DFT results

formula & system & functional & remark & result \\
\hline
O vacancy near the amorphous Al2O3/amorphous In3GaZn2O8 interface & at a depth of 1.1 Å in amorphous In3GaZn2O8 from interface 1, with 1 Ga, 1 In and 1 Zn nearest neighbors & HISS & one site in one model; shallow levels aren't counted; a lower structure may be missing & Fermi-level-independent charge state in the band gap of amorphous In3GaZn2O8 2 e \\
the gas-phase ion-pair formation e⁻ + SnCl2I → SnCl2⁺ + I⁻ + e⁻ & - & B2GP-PLYP-D3(BJ)//ωB97X-D3(BJ) & not checked against measurements & Eth (thermochemical, 0 K) 7.83 eV \\
gas-phase dissociation SnMe3F⁺ → SnMe3⁺ + F & - & ωB97M-V//ωB97X-D3(BJ) & not checked against measurements & fragmentation energy at 0 K 2.41 eV \\
the reaction SiHCl3* → SiHCl2* + Cl* on Mo(111) & - & r²SCAN+rVV10//rev-vdW-DF2 & the same calculation in rev-vdW-DF2 missed its lab check; it probably has a faster way to split; the saddle is mainly another motion than the bond's breaking & activation energy (Ea) relative to the adsorbed reactant state 0.19 eV; transition-state energy referenced to the vapour-phase reactant -0.64 eV \\
gas-phase reaction RuO4 → RuO2 + O2 & - & optB88-vdW//PBE0-D3(BJ) & not checked against measurements & heat of reaction, ΔH, at 298 K 416.1 kJ/mol \\
α-quartz SiO2 & Y atom occupying a Si lattice site, charge 0, spin 1/2, about C1 symmetry, nucleus: Si with 4 O at 1.60 to 1.67 Å, 1.67 Å from the atom with the most spin & r²SCAN on HSE06 geometries & the isotropic part lacks core polarization & Si-29 contact hyperfine constant 39.4 MHz; anisotropic ²⁹Si hyperfine constant b (A∥ = a + 2b) -0.76 MHz \\
scission by HF(aq) with CH3COOH(aq) of the Si–N bond in the Si(OH)3-NHSiH3 cluster model of SiN_x & 3 extra explicit H2O, [preassociated etchant] = 1 M, associative mechanism & LC-ωPBE-D3(BJ)/SMD//B3LYP-D4 & this method missed its lab check; ωB97M-V's Si-N barriers are far below those from measured etch rates & maximum Gibbs energy rise from the reactants or any minimum to a later transition state at 25 °C 36.3 kJ/mol; log10 of the reaction rate per bond in 1/s from the Eyring equation at 25 °C with the preassociated etchant complex at 1 M 6.4 \\
electron-induced loss of a singly charged iodine cation from gas-phase BiI3 leaving neutral BiI2 and 2 free electrons & - & B2GP-PLYP-D3(BJ)//ωB97X-D3(BJ) & not checked against measurements & Eth (thermochemical, 0 K) 12.24 eV \\